ScMnCo2C (space group P4/mmm) | DFT-r2SCAN | cell volume per atom: 12.6 Å³ per atom
Ga₅Os₂Sc (space group No. 139) | DFT-r2SCAN | cell volume per atom: 15.9 Å³ per atom
MnRbTe₃Y (space group No. 63) | r2SCAN linear response | width of the magnon spectrum calculated by linear response: 23 meV | Weiss temperature from linear-response exchange parameters: -240 K | spin-wave speed c from linear-response exchange parameters: 15.5 km s⁻¹
TaMnFe (space group Imma) | DFT-r2SCAN | formation energy from the elements: -0.09 eV/atom
BCLiO₄ (space group No. 82) | DFT-r2SCAN | density ρ: 2.95 g/cc | cohesive energy: 5.75 eV/atom
CrIMnSeTe (space group No. 62) | r2SCAN+rVV10 | cell volume per atom: 26.0 Å³ per atom
F₇LaPb₂ (space group No. 156) | DFT-HSE06 | cell volume per atom: 15.7 Å³ per atom
AcLaMo₂N₆ (space group No. 8) | r2SCAN+D4 | density ρ: 7.91 g/cc
CoI₄Rb₂ (space group No. 11) | r2SCAN+rVV10 | maximum on-site magnetic moment: 2.44 Bohr magnetons | μ_0M_s: 0.00 T
L12 TiCo3 (space group Pm-3m) | DFT-PBE | theoretical band-gap energy: 0.00 eV
wurtzite lithium chloride | DFT-r2SCAN | net magnetization: 0.00 Bohr magnetons per atom
AlLiS₄Zn₂ (space group No. 31) | G0W0@r2SCAN | theoretical direct–fundamental quasiparticle gap difference (G₀W₀, electron–hole interaction neglected): 0.00 eV
ZrSeS2 (space group P21/m) | r2SCAN+rVV10 | cell volume per atom: 21.7 Å³ per atom
dirubidium monofluorophosphate (space group No. 62) | DFT-r2SCAN | density ρ: 3.52 g/cc | E_compound − E_competing phases: -32 meV/atom | cohesive energy: 4.64 eV/atom
As₂HfLu (space group No. 115), spin-paired calculation | DFT-r2SCAN | density ρ: 7.27 g/cc | cohesive energy: 4.91 eV/atom | electronic density of states at the Fermi level N(EF): 0.58 per eV per atom
LiNa₂Ni₃O₈ (space group No. 166) | r2SCAN+U (remark: the magnetic order is undecided) | maximum on-site magnetic moment: 0.16 Bohr magnetons | μ_0M_s: 0.08 T | magnitude of the spin polarization at the Fermi level: 100 % | ferromagnetic stabilization energy relative to the lowest competing magnetic order: 0.0 meV per magnetic atom
CFe₂PrSi (space group No. 63), spin-paired calculation | DFT-PBE | density ρ: 6.90 g/cc | electronic density of states at the Fermi level N(EF): 0.87 per eV per atom
Fr2PaOF5 (space group I4mm) | DFT-HSE06 | theoretical band-gap energy: 5.73 eV
F₆NbRa (space group No. 166) | DFT-r2SCAN | theoretical band-gap energy: 0.74 eV
CoNa₂O₄Ti (space group No. 7) | DFT-r2SCAN | theoretical band-gap energy: 2.03 eV
Os₃Pd₄Re₅ (space group No. 156), (0001) face | DFT-r2SCAN | E_surf: 1.38 J/m2
Pt₂S₂Ta₁₁W₃ (space group No. 99) | r2SCAN+rVV10 | cell volume per atom: 16.8 Å³ per atom
MgSe₂Zn (space group No. 122) | DFT-HSE06 | theoretical band-gap energy: 3.01 eV
F₆LiPdTl (space group No. 149) | DFT-r2SCAN | density ρ: 6.15 g/cc | E_compound − E_competing phases: 28 meV/atom | cohesive energy: 3.51 eV/atom